At the PBEsol on HSE06 geometries level, the F–Sc complex (F_O–Sc_Hf) in HfO2 [#29] (charge -1, spin 1/2, on the O site with 3 Hf at a mean 2.10 Å, about C1 symmetry, nucleus: Sc with 6 O at 2.11 to 2.36 Å and 1 F at 2.14 Å, part of the defect, 3.89 Å from the atom with the most spin) (remark: this charge is never the stable one; the electron may be partly the host's own) shows a net spin on the atom (in its Voronoi cell) of 0.014 electrons.
At the r2SCAN on HSE06 geometries level, Co on B's site in BN [F-43m] (charge +1, spin 1/2, about Cs symmetry, nucleus: Co with 4 N at 1.74 to 1.75 Å, part of the defect and with the most spin) shows a net spin on the atom (in its Voronoi cell) of 0.718 electrons.
According to HSE06, a Cr-for-Ga substitution (Cr_Ga) in zinc-blende GaP [#216] (charge 0, spin 3/2, about C3v symmetry, nucleus: P with 3 Ga at 2.35 to 2.38 Å and 1 Cr at 2.36 Å, 2.36 Å from the atom with the most spin, mean of 3 alike) has a net spin on the atom (in its Voronoi cell) of -0.114 electrons, a net s spin on the atom (in its PAW sphere) of -0.011 electrons, a net p spin on the atom (in its PAW sphere) of -0.093 electrons and a net d spin on the atom (in its PAW sphere) of 0.012 electrons.
According to PBEsol on HSE06 geometries, the Al–Sc complex (Al_Si–Sc_Si) in 4H-SiC (4H polytype, charge -1, spin 1/2, on the hexagonal site of Si and the quasi-cubic site of Si, about Cs symmetry, nucleus: Si with 4 C at 1.83 to 1.88 Å, 1.83 Å from the atom with the most spin, mean of 2 alike) has a net spin on the atom (in its Voronoi cell) of 0.007 electrons.
At the HSE06 level, the La–vacancy complex (La_Hf–V_O) in HfSiO4 [#141] (charge +2, spin 1/2, about C1 symmetry, nucleus: La with 7 O at 2.28 to 2.44 Å, part of the defect, 4.83 Å from the atom with the most spin) (remark: the defect's images may have set the spin's place) shows a net spin on the atom (in its Voronoi cell) of 0.004 electrons, a net s spin on the atom (in its PAW sphere) of 0.001 electrons and a net p spin on the atom (in its PAW sphere) of 0.003 electrons.
According to PBEsol on HSE06 geometries, an Ir-for-Zr substitution (Ir_Zr) in monoclinic ZrO2 [#14] (charge +1, spin 1, about C1 symmetry, nucleus: Zr with 7 O at 2.04 to 2.39 Å, 3.37 Å from the atom with the most spin) (remark: the ground state is unsure) has a net spin on the atom (in its Voronoi cell) of 0.005 electrons.
At the r2SCAN on HSE06 geometries level, La on Hf's site next to Ta on Hf's site in HfZrO4 [Pc] (polar orthorhombic phase, Hf and Zr in alternate (001) planes, charge -1, spin 1/2, about C1 symmetry, nucleus: Hf with 7 O at 2.04 to 2.27 Å, 5.11 Å from the atom with the most spin) shows a net spin on the atom (in its Voronoi cell) of 0.001 electrons.
According to HSE06, F on O's site next to Ti on Ga's site in β-Ga2O3 [C2/m] (charge +1, spin 1/2, on the O site with 3 Ga at a mean 1.91 Å and the Ga site with 6 O at a mean 2.00 Å, about C1 symmetry, nucleus: F with 1 Ga at 1.93 Å and 1 Ti at 2.14 Å, part of the defect, 2.14 Å from the atom with the most spin) has a net spin on the atom (in its Voronoi cell) of 0.019 electrons and a net p spin on the atom (in its PAW sphere) of 0.001 electrons.
According to DD-PBE0 on HSE06 geometries, an In-on-P antisite defect (In_P) in zinc-blende InP (charge +3, spin 1/2, about Cs symmetry, nucleus: In with 4 P at 2.54 to 2.58 Å, 6.51 Å from the atom with the most spin, mean of 2 alike) (remark: this charge is never the stable one) has a net spin on the atom (in its Voronoi cell) of 0.005 electrons.
According to HSE06, K in an interstitial position (K_i) in alpha-quartz SiO2 (charge 0, spin 1/2, about C1 symmetry, nucleus: Si with 4 O at 1.68 to 1.75 Å, with the most spin) (remark: this charge is never the stable one) has a net spin on the atom (in its Voronoi cell) of 0.577 electrons, a net s spin on the atom (in its PAW sphere) of 0.123 electrons, a net p spin on the atom (in its PAW sphere) of 0.120 electrons and a net d spin on the atom (in its PAW sphere) of 0.029 electrons.
According to PBEsol on HSE06 geometries, the Ga–Pt complex (Ga_Si–Pt_Si) in diamond cubic Si [#227] (charge 0, spin 1/2, about Cs symmetry, nucleus: Si with 3 Si at 2.34 to 2.36 Å and 1 Pt at 2.35 Å, 2.35 Å from the atom with the most spin) has a net spin on the atom (in its Voronoi cell) of 0.161 electrons.
According to HSE06, the In–vacancy pair (In_Ge–V_Ge) in diamond-cubic Ge [#227] (at the measured lattice, charge -2, spin 1/2, about C2h symmetry, nucleus: In with 6 Ge at 2.83 to 2.86 Å, part of the defect, 2.85 Å from the atom with the most spin) (remark: probably depends on the cell's size; sensitive to the k-mesh) has a net spin on the atom (in its Voronoi cell) of -0.003 electrons, a net s spin on the atom (in its PAW sphere) of -0.011 electrons, a net p spin on the atom (in its PAW sphere) of -0.017 electrons and a net d spin on the atom (in its PAW sphere) of 0.031 electrons.
According to r2SCAN on HSE06 geometries, a Cu-for-La substitution (Cu_La) in hexagonal La2O3 (charge +1, spin 1/2, about C1 symmetry, nucleus: Cu with 4 O at 1.84 to 1.88 Å and 2 La at 3.21 Å, part of the defect, 3.65 Å from the atom with the most spin) (remark: a lower, rearranged state exists) has a net spin on the atom (in its Voronoi cell) of 0.002 electrons.
According to DD-PBE0 on HSE06 geometries, the C–Hf complex (C_Al–Hf_Al) in alpha-Al2O3 [#167] (charge +1, spin 1/2, about C3 symmetry, nucleus: Al with 6 O at 1.77 to 2.21 Å, 3.0 Å from the atom with the most spin, mean of 3 alike) (remark: this charge is never the stable one) has a net spin on the atom (in its Voronoi cell) of 0.003 electrons.
According to DD-PBE0 on HSE06 geometries, an Os-for-Al substitution (Os_Al) in wurtzite AlN [#186] (charge +3, spin 1, about C3v symmetry, nucleus: Os with 4 N at 1.86 to 1.90 Å, part of the defect and with the most spin) has a net spin on the atom (in its Voronoi cell) of 1.160 electrons.
According to r2SCAN on HSE06 geometries, N on O's site next to a vacancy of O in ZrSiO4 [I41/amd] (charge +2, spin 1/2, about Cs symmetry, nucleus: O with 1 Si at 1.63 Å and 2 Zr at 2.15 to 2.21 Å, 2.97 Å from the atom with the most spin, mean of 2 alike) has a net spin on the atom (in its Voronoi cell) of 0.006 electrons.